DFT results

Crystal	Symmetry	Theory	Calculated density [g/cc]	Decomposition energy ΔE_d (compound minus competing phases) [meV per atom]	DOS(E_F) [per eV per atom]
FeHf₁₅Ir₁₆La₈	P-4m2	DFT-PBEsol	13.30	42	0.80